Simulation summary

Compound	Symmetry	Case	Functional	Remark	Result
In3Al3PAs5	P3m1, trigonal	neutral vacancy on the indium sublattice (VIn) (site 1 of 3), 36-atom host supercell, chemical potentials taken from the elemental phases	DFT (PBEsol)	doubtful: it includes the strain energy of another functional's geometry	ΔEf 4.2 eV
lithium niobate-type zinc metagermanate	-	-	r2SCAN meta-GGA	-	a 5.026 angstrom; c lattice constant 13.06 angstrom
InGaO3	R32, rhombohedral	nitrogen-on-oxygen substitution (NO) (next to 2 Ga and 2 In), 16.7% N doping	DFT (PBE)	-	total spin moment per cell 1 μB; largest local magnetic moment (spin contribution) 0.585 μB
RhSn	P213, cubic	(001)-oriented surface, 5.1 Å thin film	PET-OMat-S (machine-learned potential)	-	surface energy per unit area 0.9 J/m2
In2PSb	P3m1, trigonal	(11-20)-oriented surface, 8.7 Å thin film	DFT (PBEsol)	-	mean nearest-neighbour distance 2.594 angstrom; film thickness measured between the outermost atomic centers 7.648 angstrom; shortest interatomic distance 2.501 angstrom
TaNbWSe2S4	Cm, monoclinic	-	PBE+D3(BJ)	-	mass density 7.218 g cm⁻³; mean nearest-neighbour distance 2.463 angstrom; a 15.54 angstrom; unit cell dimension b 3.294 angstrom; c lattice constant 7.126 angstrom; β (conventional cell) 110.2 deg
Zr2TaCo2Si3	Cmc21, orthorhombic	neutral vacancy on the silicon sublattice (VSi) (site 3 of 3), 48-atom host supercell, chemical potentials taken from the elemental phases	DFT (PBEsol)	-	ΔEf 4.4 eV
Ni2InSb	Pmn21, orthorhombic	(100)-oriented surface, 7.6 Å thin film	AM05	-	surface energy per unit area 1.3 J/m2